First-principles data

When a Zn atom (bonded to 4 O at 1.90 to 2.16 Å) in a-Ga-Zn-O (cation ratio Ga:Zn = 1:1) (melt-quench model no. 3, without defects) is calculated with DFT (r2SCAN) (remark: such values missed their lab check; a learned potential made the glass), the QCC C_Q for Zn-67 is -27.0 MHz and the quadrupolar asymmetry parameter ηQ is 0.85.
We ran DFT (PBEsol) on Ta randomly substituted for Cu in cubic copper (Fm-3m) (5.8 for every 100 atomic sites of the perfect crystal) and found that its typical Ta–Ta nearest-neighbor distance is 3.25 Å, its typical interatomic distance from tantalum to the closest copper atom is 2.56 Å and its typical Cu–Cu nearest-neighbor distance is 2.50 Å.
When gaseous Y(bipy)(C6H9O2)3 (C6H9O2 has SMILES CCC(=O)C=C(C)[O-]) (from the crystal structure (P21/c, Z = 4, primitive cell), Er-analogue packing assumed (hypothetical)) is calculated with r2SCAN on an unrelaxed geometry taken from a crystal, the energy of the S = 1 state relative to the S = 0 state is 283 kJ/mol.
When Ge–Ge bond oxidation in GeH2(GeH3)-GeH3 (a germanium cluster model) by H2O2 in aqueous solution (etchant 1 mol dm⁻³, 1 additional explicit solvent water, single-step oxidation) is calculated with ωB97M-V/SMD//B3LYP-D4 (remark: this method missed its lab check), the relative electronic energy of the pre-reactive complex (separated reactants set to zero) is -21.2 kJ/mol, the electronic energy of the transition state relative to the separated reactants (2 Ge-O bonds form, Ge-Ge breaks and O-O breaks) is 132.7 kJ/mol and the product complex (PC) electronic energy relative to infinitely separated reactants is -375.1 kJ/mol.
When a Zr atom (bonded to 4 N, and to 2 Si of the surface) of intact adsorbed Zr(NEtMe)4 on bare (100)-oriented silicon surface with asymmetric dimers in a primitive (2×2) pattern (0.42 nm⁻² coverage) is calculated with PBEsol ΔSCF on r2SCAN+rVV10 geometries (remark: not checked against measurements; partly dissociated, with a bond stretched by over 18%; less sure, as electrons probably drifted into a level that the hole pulls down; less sure for a transition metal in a compound), the core-level Zr 3d5/2 binding-energy shift (relative to Zr bonded to 4 N in gaseous Zr(NEtMe)4) is 0.66 eV.
When the band of the antisymmetric deformation of CH3 bonded to N (4 modes per cell) at the reacting site after the step SiMe3(NMe2) → SiMe3* + NMe2* on unpassivated Ge(100) reconstructed into asymmetric dimers with p(2×2) periodicity (1.3 nm² per periodic cell) is calculated with r2SCAN+rVV10 (remark: the product may have lower forms), the minimum harmonic wavenumber among the band's modes is 1451 1/cm and the highest harmonic frequency in the band is 1494 1/cm.
When V_As near the interface of coherently strained In0.5Ga0.5P on GaAs(001) (2.1 Å into the GaAs from interface 1, at a site bonded to 4 Ga, Fermi level at the VBM of GaAs, against grey As) is calculated with hybrid DFT (HSE06) (remark: one site in one model; includes a wider rearrangement of the stack; not checked against measurements), the E_form(q = -2) is 5.75 eV.
When H2O* → OH* + H* on Cp-precovered Ru(0001) (1.9 Cp/nm²) (slab cell with a surface area of 1.59 nm²) is calculated with r2SCAN+rVV10//rev-vdW-DF2 (remark: the same calculation in rev-vdW-DF2 missed its lab check on clean surfaces' barriers), the activation energy from the adsorbed reactant is 0.64 eV and the Ea,rev (from separately adsorbed products) is 1.27 eV.
We ran hybrid DFT (HSE06) on a substitutional Re impurity at the Zr site in monoclinic zirconia and found that its Re–O nearest-neighbour bond length for charge -3 is 2.05 Å and its off-center distance of the Re dopant, charge state -3 is 0.69 Å.
When one triplet O2 molecule in glassy SiO_x at x = 1.75 (Si40O70 structural model) is calculated with r2SCAN on r2SCAN+rVV10 geometries (remark: not checked against measurements; the glass is a bond-switching model; the search can miss sites where the gas takes an electron or reacts), the E_sol (most stable site, vs. free gas, < 0 if bound, median of 5 cells) is -0.11 eV.
We ran r2SCAN ΔSCF on r2SCAN+rVV10 geometries on a surface Zn atom (bonded to 4 O, and to F of the adsorbate; 1.0 Å below the adsorbate-free surface's top heavy atom) beside reacted NF3 (split into NO (with O from the slab, on O) and 3 × F (on Zn)) on hydroxylated wurtzite ZnO(0001), with 5.6 bridging OH per nm² (coverage 0.92 per nm²) (remark: its lab check passed, but had no case like this; the slab has an unscreened polarization field; the slab's own field lowers the top's lines by roughly 0.2 eV against the substrate's; other products may be lower) and found that its zinc 2p3/2 core-electron binding energy shift (ΔCEBE) from the same level in the substrate is 0.02 eV and its initial-state contribution to the Zn 2p3/2 core-level shift relative to the substrate peak is -0.60 eV.
When an In atom (bonded to 6 O at 2.11 to 2.54 Å) in amorphous In-Zn oxide (In:Zn = 5:1) (defect-free, quenched sample 5) is calculated with HSE06 on r2SCAN geometries (remark: such values missed their lab check, which had only other elements; a learned potential made the glass), the indium-115 quadrupolar coupling C_Q is -268 MHz.